Simulation summary

## γ-CuI (F-43m)
the study of doping limits (r2SCAN, against HSE06's band edges) results
p-type doping limit above the VBM: -0.51 eV
E_CBM − E_pin for n-type doping: 2.19 eV

## Cu₂O grown at 700 °C (anion share 0) with N at a doping level of 10^15.1 cm⁻³
r2SCAN results
remark: in holes, at the solubility limit
log10 doping limit (cm⁻³): 19.39